Computed values

SevenNet-0 (machine-learned potential) predicts that Hf$_{2}$InO$_{7}$Y [C2] (remark: doubtful: the cell and its end members may not have kept one structure) has a ΔE$_{mix}$ vs. C2/m In$_{2}$Hf$_{2}$O$_{7}$ and C2/m Y$_{2}$Hf$_{2}$O$_{7}$ of 0.710 meV per atom.